Computed values

Ge(100)-(2×1):Cl (one Cl per dimer atom) with 12.5 O per nm² adsorbed, reaction 1/2 O2(g) → O(surface), lateral cell area of 1.28 nm² | rev-vdW-DF2//r2SCAN+rVV10 (remark: r2SCAN+rVV10 missed its lab check on metals; a rebuilt layer, which a real surface needn't reach) | mean reaction energy (from zero up to this coverage) -2.39 eV | mean reaction energy (from 6.2 per nm² up to this coverage) -2.38 eV
α-In2Se3-type In2S2Se monolayer ordered S-In-S-In-Se upward, uniform polarization switching at frozen lattice from the bottom-fourfold, top-sixfold state, s is the path length over every atom, polar form with fourfold metal below | r2SCAN+rVV10 (remark: not checked against measurements) | height of the middle anion above the metals' mean at s = 0.37 Å 0.38 Å | height of the middle anion above the metals' mean at s = 0.74 Å 0.35 Å | height of the middle anion above the metals' mean at s = 1.12 Å 0.29 Å | height of the middle anion above the metals' mean at s = 1.49 Å 0.22 Å | height of the middle anion above the metals' mean at s = 1.87 Å 0.14 Å | height of the middle anion above the metals' mean at s = 2.26 Å 0.05 Å
amorphous mixed oxide of indium, gallium and zinc in the atomic proportions 2:1:2, Zn atom (bonded to 3 O; to 4 O without the defect; 2.34 Å from the defect) at an O vacancy holding two H (charge +2; as one H on metal and a hydroxyl; the missing O was bonded to 2 In and 1 Zn; nearest metals In at 1.8 Å, Zn at 2.5 Å, Zn at 2.7 Å, In at 2.8 Å and Zn at 3.2 Å) | DFT-r2SCAN (remark: such values missed their lab check; a learned potential made the glass; the structure isn't a minimum in HSE06; includes a lasting rearrangement of the glass) | quadrupole coupling C_Q of ⁶⁷Zn 51.3 MHz | field-gradient asymmetry η 0.35
amorphous mixed oxide of indium, gallium and zinc in the atomic proportions 4:1:1, In atom (bonded to 6 O; 3.80 Å from the defect) at an O vacancy holding one H (charge +1; as H on metal; the missing O was bonded to 2 In, 1 Ga and 1 Zn; nearest metals Ga at 1.6 Å, Zn at 2.1 Å, In at 2.4 Å, In at 2.5 Å and Ga at 3.2 Å) | DFT-r2SCAN (remark: not checked against measurements; a learned potential made the glass; without the cell's charged background, about 0.2 eV higher per unit of positive charge; with the core hole its sign may differ) | initial-state In 1s binding-energy shift (relative to its element's mean in the defect-free film) 0.38 eV | initial-state In 1s binding-energy shift (relative to the same atom without the defect) -0.13 eV